First-principles data

* KCuZnS2 (space group I-4m2): r2SCAN+rVV10 formation energy -0.9 eV/atom
* LiMnGeF7 (space group P2): r2SCAN+rVV10 (remark: the magnetic order is undecided) net magnetic moment 0.0 μB/atom
* EuBe3Al2O7 (space group Cm): r2SCAN volume 9 Å³/atom
* sodium aluminum tetrafluoride (space group Cmcm): HSE06 theoretical least direct gap 9.19 eV
* Sc3BeAl3Si2 (space group P-62m): r2SCAN volume 16 Å³/atom
* Ca2ThI6 (space group P2/m): r2SCAN+rVV10 volume 40 Å³/atom
* CsBiTe2 (space group R-3m): PBE theoretical least direct gap 1.19 eV
* Np2MgIr3 (space group P6_3/mmc): r2SCAN net magnetic moment 0.0 μB/atom